Simulation summary

baddeleyite-type hafnium dioxide, interstitial ruthenium atom, charge +1, spin 1/2, about Ci symmetry, nucleus: Hf with 7 O at 2.03 to 2.28 Å, 4.72 Å from the atom with the most spin, mean of 2 alike by r2SCAN on HSE06 geometries (remark: hardly checked against measurements for such a metal; the isotropic part lacks core polarization) => Hf-177 isotropic HFCC 10.1 MHz, ¹⁷⁷Hf anisotropic hyperfine parameter b (A∥ = a + 2b) 0.91 MHz